DFT results

amorphous Si49C40H11 at 2.428 g/cm³ | r2SCAN+rVV10 (remark: a learned potential made the glass) | harmonic specific heat at 500 K: 1.05 kJ/(kg K) | harmonic specific heat at 600 K: 1.12 kJ/(kg K)
amorphous Ge25Si8S34Se33 | r2SCAN+rVV10 (remark: a learned potential made the glass) | harmonic specific heat at 500 K: 0.417 kJ/(kg K) | harmonic specific heat at 600 K: 0.422 kJ/(kg K)
glassy Si–Al–Zr–O–N (20.7 at.% Si, 8.1 at.% Al, 8.1 at.% Zr, 49.1 at.% O and 13.9 at.% N) | r2SCAN+rVV10 (remark: a learned potential made the glass) | harmonic specific heat at 500 K: 0.803 kJ/(kg K) | harmonic specific heat at 600 K: 0.849 kJ/(kg K)
amorphous In3SbTe2 | r2SCAN+rVV10 (remark: a learned potential made the glass) | harmonic specific heat at 500 K: 0.206 kJ/(kg K) | harmonic specific heat at 600 K: 0.206 kJ/(kg K)
amorphous Bi50Ta50 oxide | r2SCAN+rVV10 (remark: a learned potential made the glass) | harmonic specific heat at 500 K: 0.298 kJ/(kg K) | harmonic specific heat at 600 K: 0.307 kJ/(kg K)
glassy GeTeS (atomic ratio Ge:Te:S = 15:50:35) | r2SCAN+rVV10 (remark: a learned potential made the glass; the alloy has partly unmixed) | harmonic specific heat at 100 K: 0.197 kJ/(kg K) | harmonic specific heat at 150 K: 0.232 kJ/(kg K) | harmonic specific heat at 200 K: 0.252 kJ/(kg K) | harmonic specific heat at 250 K: 0.264 kJ/(kg K) | harmonic specific heat at 300 K: 0.271 kJ/(kg K) | harmonic specific heat at 400 K: 0.279 kJ/(kg K)
glassy La–Hf–Al–O (13.9 at.% La, 12.7 at.% Hf, 10.9 at.% Al and 62.5 at.% O) | r2SCAN+rVV10 (remark: a learned potential made the glass) | harmonic specific heat at 500 K: 0.405 kJ/(kg K) | harmonic specific heat at 600 K: 0.419 kJ/(kg K)
glassy Zn–Hf–In–O (32.7 at.% Zn, 8.5 at.% Hf, 3.6 at.% In and 55.2 at.% O) | r2SCAN+rVV10 (remark: a learned potential made the glass) | harmonic specific heat at 100 K: 0.192 kJ/(kg K) | harmonic specific heat at 150 K: 0.271 kJ/(kg K) | harmonic specific heat at 200 K: 0.330 kJ/(kg K) | harmonic specific heat at 250 K: 0.373 kJ/(kg K) | harmonic specific heat at 300 K: 0.403 kJ/(kg K) | harmonic specific heat at 400 K: 0.440 kJ/(kg K)
glassy C:H (81 at.% C and 19 at.% H, ρ = 2.482 g/cm³) | r2SCAN+rVV10 (remark: a learned potential made the glass) | harmonic specific heat at 500 K: 1.37 kJ/(kg K) | harmonic specific heat at 600 K: 1.58 kJ/(kg K)
glassy Al–Hf–Si–O (14.3 at.% Al, 10.7 at.% Hf, 10.7 at.% Si and 64.3 at.% O) | r2SCAN+rVV10 (remark: a learned potential made the glass) | harmonic specific heat at 100 K: 0.164 kJ/(kg K) | harmonic specific heat at 150 K: 0.260 kJ/(kg K) | harmonic specific heat at 200 K: 0.340 kJ/(kg K) | harmonic specific heat at 250 K: 0.405 kJ/(kg K) | harmonic specific heat at 300 K: 0.456 kJ/(kg K) | harmonic specific heat at 400 K: 0.529 kJ/(kg K)
amorphous Y37Hf33Zr30 oxide | r2SCAN+rVV10 (remark: a learned potential made the glass) | harmonic specific heat at 500 K: 0.428 kJ/(kg K) | harmonic specific heat at 600 K: 0.441 kJ/(kg K)
glassy GeSbSe (atomic ratio Ge:Sb:Se = 28:17:55) | r2SCAN+rVV10 (remark: a learned potential made the glass) | harmonic specific heat at 100 K: 0.214 kJ/(kg K) | harmonic specific heat at 150 K: 0.251 kJ/(kg K) | harmonic specific heat at 200 K: 0.268 kJ/(kg K) | harmonic specific heat at 250 K: 0.277 kJ/(kg K) | harmonic specific heat at 300 K: 0.282 kJ/(kg K) | harmonic specific heat at 400 K: 0.288 kJ/(kg K)
amorphous Ti84Pb8W8 oxide | r2SCAN+rVV10 (remark: a learned potential made the glass) | harmonic specific heat at 500 K: 0.637 kJ/(kg K) | harmonic specific heat at 600 K: 0.661 kJ/(kg K)
glassy Zr–Hf–O (19.7 at.% Zr, 13.7 at.% Hf and 66.7 at.% O) | r2SCAN+rVV10 (remark: a learned potential made the glass) | harmonic specific heat at 500 K: 0.421 kJ/(kg K) | harmonic specific heat at 600 K: 0.435 kJ/(kg K)
melt-quenched amorphous FeCoP (atomic ratio Fe:Co:P = 78:12:10) | DFT-r2SCAN (remark: a learned potential made the glass; some cells are partly ordered) | harmonic specific heat at 100 K: 0.245 kJ/(kg K) | harmonic specific heat at 150 K: 0.335 kJ/(kg K) | harmonic specific heat at 200 K: 0.382 kJ/(kg K) | harmonic specific heat at 250 K: 0.408 kJ/(kg K) | harmonic specific heat at 300 K: 0.424 kJ/(kg K) | harmonic specific heat at 400 K: 0.441 kJ/(kg K)
an amorphous solid of 64.0% SiO2, 36.0% Li2O by moles | r2SCAN+rVV10 (remark: a learned potential made the glass) | harmonic specific heat at 500 K: 1.25 kJ/(kg K) | harmonic specific heat at 600 K: 1.32 kJ/(kg K)